Computed values

HSE12s gives PtCu2 [Fm-3m] a calculated E_gap of 0.00 eV.